DFT results

At the transition-state theory on rev-vdW-DF2//r2SCAN+rVV10 level, the reaction O-H* + Hf(MeCp)2Me(OMe) → O-Hf(MeCp)2Me* + MeOH (Hf(MeCp)2Me(OMe) = methoxo(methyl)bis(methylcyclopentadienyl)hafnium) at a full inhibitor layer of bis(dimethylamino)dimethylsilane (bound by SiMe2(NMe2)2 + H* → SiC4H12N* + C2H7N; 2.1 per nm²), less one molecule per cell, on a-SiO₂ (4.1 OH/nm²) (surface cell area 1.45 nm², p = 10 Pa) (remark: not checked against measurements; one patch of a glass that a learned potential made; the reference layer relaxed to a lower form; the slab has a lower form; with estimated vibrations) shows a log10(net TOF / s⁻¹) at 150 °C, without competing reactions of -4.3, a log10(net TOF / s⁻¹) at 250 °C, without competing reactions of -4.2 and a log10(net TOF / s⁻¹) at 350 °C, without competing reactions of -4.1.
At the transition-state theory on optB88-vdW//r2SCAN+rVV10 level, the reaction N-H* + MoO2(acac)2 → N-MoO2(acac)* + Hacac (MoO2(acac)2 = bis(acetylacetonato)dioxomolybdenum) on a-Si₃N₄ with 4.3 NH₂/nm² and 4.3 NH/nm² (surface cell area 2.33 nm², p = 10 Pa) (remark: r2SCAN+rVV10 missed its lab check on sticking probabilities; a lower path may exist; its edge-sharing tetrahedra may be unusually reactive; one patch of a glass that a learned potential made; the slab has a lower form) shows a log10(net TOF / s⁻¹) at 150 °C, without competing reactions of 4.0, a log10(net TOF / s⁻¹) at 250 °C, without competing reactions of 3.3, a log10(net TOF / s⁻¹) at 350 °C, without competing reactions of 2.4 and a log10(net TOF / s⁻¹) at 450 °C, without competing reactions of 1.7.
At the transition-state theory on ωB97M-V//r2SCAN+rVV10 level, the reaction EtOH → OEt* + H* (by O-H scission; EtOH = ethanol) on a-HfO₂ (6.7 OH/nm²) (surface cell area 1.19 nm², p = 10 Pa) (remark: r2SCAN+rVV10 missed its lab check on sticking probabilities; one patch of a glass that a learned potential made; the product can fall back, so it assumes a further step that takes 1 s; with estimated vibrations) shows a log10(net TOF / s⁻¹) at 150 °C, without competing reactions of -1.4, a log10(net TOF / s⁻¹) at 250 °C, without competing reactions of -3.4, a log10(net TOF / s⁻¹) at 350 °C, without competing reactions of -5.0 and a log10(net TOF / s⁻¹) at 450 °C, without competing reactions of -6.2.
At the transition-state theory on optB88-vdW//r2SCAN+rVV10 level, the reaction Hf(NMe2)4 → C8H23HfN4* + H* (by C-H scission; Hf(NMe2)4 = tetrakis(dimethylamido)hafnium) at a full inhibitor layer of 1,3-dimethylimidazol-2-ylidene (bound by IMe → C5H7N2* + ½ H2; 3.8 per nm²) on clean ruthenium (0001) surface (surface cell area 1.57 nm², p = 10 Pa) (remark: not checked against measurements; a higher saddle may lie on the way; a product has no bond to the surface, and might desorb; with estimated vibrations) shows a log10(net TOF / s⁻¹) at 150 °C, without competing reactions of -31.3, a log10(net TOF / s⁻¹) at 250 °C, without competing reactions of -26.6 and a log10(net TOF / s⁻¹) at 350 °C, without competing reactions of -23.3.
At the transition-state theory on optB88-vdW//r2SCAN+rVV10 level, the reaction O-H* + Mo(PhEt)2 → O-Mo(PhEt)(PhEt·H)* (Mo(PhEt)2 = bis(ethylbenzene)molybdenum) at a full inhibitor layer of bis(dimethylamino)dimethylsilane (bound by SiMe2(NMe2)2 + H* → SiC4H12N* + C2H7N; 1.8 per nm²) on a-Al₂O₃ (7.2 OH/nm²) (surface cell area 1.11 nm², p = 10 Pa) (remark: not checked against measurements; a spectator ligand has slipped on or left its metal; an unconfirmed saddle; crowded by its periodic images; one patch of a glass that a learned potential made; the product can fall back, so it assumes a further step that takes 1 s; the slab has a lower form; with estimated vibrations) shows a log10(net TOF / s⁻¹) at 150 °C, without competing reactions of -26.9, a log10(net TOF / s⁻¹) at 250 °C, without competing reactions of -24.0 and a log10(net TOF / s⁻¹) at 350 °C, without competing reactions of -22.8.
At the transition-state theory on r2SCAN+rVV10 level, the reaction [S]* + HfCpCl3 → Cl* + [S]Hf(C5H5)Cl2* (HfCpCl3 = trichloro(cyclopentadienyl)hafnium) at a full inhibitor layer of butanethiol (bound by BuSH → C4H9* + S* + ½ H2; 2.7 per nm²) on bare W(110) (1.48 nm² cell, gas at 10 Pa) (remark: not checked against measurements; an unconfirmed saddle; the product can fall back, so it assumes a further step that takes 1 s; the separated products may be too high; the top may be a constrained point on the way into the layer; with estimated vibrations) shows a log10(net TOF / s⁻¹) at 150 °C, without competing reactions of -11.8, a log10(net TOF / s⁻¹) at 250 °C, without competing reactions of -12.4 and a log10(net TOF / s⁻¹) at 350 °C, without competing reactions of -12.7.